trigonal CdHgZn2S4 in P3m1, trigonal, (11-20) slab, film 7.9 angstroms in thickness; DFT (r2SCAN) (remark: doubtful: it includes the strain energy of another functional's geometry); surface energy 0.32 J m-2
BN in F-43m, (110) surface, 6.4 Å film; DFT-PBE; EA 4.27 eV [observed: BN (cubic, F-43m): electron affinity = -0.3 eV]